Simulation summary

Heusler Ni2VAl by GGA-PBE => ΔE_f -0.4 eV/atom
Mg2SeS in R-3m by r²SCAN => computed E_g (direct) 3.44 eV
MnCrF6 in P2_1/c by r2SCAN+U => ρ 3.80 g/cm^3, energy relative to competing phases 3 meV atom⁻¹
LaCoGa in P4/nmm by r²SCAN => maximum atomic magnetic moment μ_max 1.47 μ_B, μ_0M 0.00 T, absolute value of the spin polarization at E_F 0.0 %, magnetic energy difference ΔE = E_other − E_FM (lowest-energy other order) -34.3 meV per magnetic atom
Cs2NaBi3 in P6_3/mmc by GGA-PBE => magnetic moment per atom 0.0 Bohr magnetons per atom
Cs2MnBr6 in Fm-3m by r2SCAN+U => cell volume per atom 35 Å³/atom
CuRh2Se4 in Fd-3m by r²SCAN => cell volume per atom 20 Å³/atom
LiPO3 in Pbcn by r²SCAN => ΔE_f -2.5 eV/atom [experimental value: LiPO3 (monoclinic, P2/c): formation enthalpy -1254.8 kJ/mol (298 K)]
MnFe2TcO6 in R32 by r2SCAN+U => magnetic moment per atom 0.0 Bohr magnetons per atom
KMnAs in P4/nmm by r2SCAN+rVV10 => maximum spin polarization of the current over all directions 0.0 %, largest altermagnetic band splitting 0.00 eV, mean altermagnetic band splitting 0.000 eV
CeCrO2N in Pnma by r²SCAN => magnetic moment per atom 0.0 Bohr magnetons per atom
HfTi2O2 in Cmmm by r²SCAN => magnetic moment per atom 0.0 Bohr magnetons per atom